First-principles data

Formula; Functional; Remark; Thermochemical threshold at 0 K [eV]
electron-impact fragmentation of TaCl5(PH3) gas into the cation TaCl4(PH3)⁺ and the atomic anion Cl⁻; r2SCAN-D4//ωB97X-D3(BJ); not checked against measurements; 6.89
gas-phase dissociative electron attachment e⁻ + IrCp(C2H4) → Ir(C2H4)⁻ + Cp; B2GP-PLYP-D3(BJ)//ωB97X-D3(BJ); "not checked against measurements; a ground state's spin is unsure"; 3.60
gas-phase dissociative ionization e⁻ + Se(NHMe)2 → Se(NHMe)⁺ + NHMe + 2 e⁻; r2SCAN-D4//ωB97X-D3(BJ); not checked against measurements; 10.01
the gas-phase dissociative electron attachment e⁻ + RuCpEt(CO)2 → RuEt(CO)2⁻ + Cp; PBE0-D3(BJ)//ωB97X-D3(BJ); not checked against measurements; 2.03